Computed values

intermetallic Sc3Ir2In3(10-10) surface in P-62m, 12.8 Å film by r²SCAN+D3(BJ)-ATM+SOC (remark: doubtful) -> density of states within about 0.2 eV of the Fermi level 0.600 states/eV per atom
NiCu5 in C2/m, (100) surface, 7.5 Å film by r²SCAN -> density of states within about 0.2 eV of the Fermi level 0.457 states/eV per atom
intermetallic CaMgYZn, film with its surfaces parallel to the (110) planes, about 10 Å thick by vdW-DF3-opt1 (remark: doubtful) -> density of states within about 0.2 eV of the Fermi level 0.839 states/eV per atom
intermetallic SrMgAg2Zn2(11-20) surface in P-3m1, 4.5 Å film by GGA-PBEsol (remark: doubtful) -> density of states within about 0.2 eV of the Fermi level 0.604 states/eV per atom
HfZr2Se2Te4 in Cm, sheet, 1 layer by LDA -> density of states within about 0.2 eV of the Fermi level 0.236 states/eV per atom
TiRuO4 in P21/c, (001) surface, 9.7 Å film by TM -> density of states within about 0.2 eV of the Fermi level 0.379 states/eV per atom
intermetallic Co4Pt5Zn(110) surface in P4/mmm, 5.7 Å film by WC -> density of states within about 0.2 eV of the Fermi level 1.466 states/eV per atom, largest spin moment on one atom 2.075 μB
intermetallic Ta2W(10-11) surface in P-3m1, 9.2 Å film by HSE06 -> density of states within about 0.2 eV of the Fermi level 0.716 states/eV per atom
intermetallic BaMgPt2Al(100) surface in I-4m2, 4.3 Å film by HSE06 (remark: doubtful) -> density of states within about 0.2 eV of the Fermi level 0.456 states/eV per atom
SrZnGa in P63/mmc, (11-20) surface, 4.5 Å film by HSE06 (remark: doubtful) -> density of states within about 0.2 eV of the Fermi level 0.758 states/eV per atom
intermetallic NbW2Mo in F-43m by GGA-PBEsol -> density of states within about 0.2 eV of the Fermi level 0.440 states/eV per atom, mean Fermi velocity 7.581 10⁵ m/s, shear modulus (Hill average) 125.5 GPa, Young's modulus (Hill average) 327.3 GPa, elastic constant C11 487.2 GPa, elastic constant C12 173.7 GPa
intermetallic RhCo4(110) surface in I4/mmm, 3.6 Å film by r²SCAN -> density of states within about 0.2 eV of the Fermi level 0.889 states/eV per atom, spin polarisation near the Fermi level -63.84 %, largest spin moment on one atom 2.118 μB
Pd2NiAu in P4/mmm, (110) surface, 7.9 Å film by GAM -> density of states within about 0.2 eV of the Fermi level 1.361 states/eV per atom, spin polarisation near the Fermi level -81.57 %, largest spin moment on one atom 0.993 μB
Sc3O (scandium oxide) in P6_322, (11-20) facet, 13.9 Å film by GGA-PBEsol -> density of states within about 0.2 eV of the Fermi level 1.327 states/eV per atom
TiCoNiZn in F-43m, (110) surface, 10.2 Å film by r²SCAN+rVV10 -> density of states within about 0.2 eV of the Fermi level 0.646 states/eV per atom
intermetallic CoNi2 in C2/c by GGA-PBEsol -> density of states within about 0.2 eV of the Fermi level 1.097 states/eV per atom, spin polarisation near the Fermi level -71.69 %, shear modulus (Hill average) 118.5 GPa, Young's modulus (Hill average) 304.3 GPa, largest spin moment on one atom 1.727 μB, Poisson's ratio (Hill average) 0.284
intermetallic AuPd2InSn2 in P-3m1 by optPBE-vdW -> density of states within about 0.2 eV of the Fermi level 0.396 states/eV per atom
HfMoN (hafnium molybdenum nitride) in P4/nmm, (100) facet, 9.5 Å film by optB88-vdW -> density of states within about 0.2 eV of the Fermi level 0.623 states/eV per atom
intermetallic TiPdIn(10-10) surface in P6_3/mmc, 8.0 Å film by r²SCAN+D3(BJ) (remark: doubtful) -> density of states within about 0.2 eV of the Fermi level 1.055 states/eV per atom
L12 VRh3 by GGA-PBEsol -> density of states within about 0.2 eV of the Fermi level 0.584 states/eV per atom, mean Fermi velocity 4.916 10⁵ m/s
SrPd2InSn in P4/nmm, (100) surface, 7.0 Å film by GGA-PBEsol -> density of states within about 0.2 eV of the Fermi level 0.558 states/eV per atom
intermetallic ZrAg5 in C2/m by SCAN+rVV10 -> density of states within about 0.2 eV of the Fermi level 0.452 states/eV per atom
Ti2NbIn in P4/mmm, (110) surface, 4.7 Å film by r²SCAN -> density of states within about 0.2 eV of the Fermi level 1.363 states/eV per atom
intermetallic Sc5Co4Pd in P4/mmm by r²SCAN -> density of states within about 0.2 eV of the Fermi level 0.579 states/eV per atom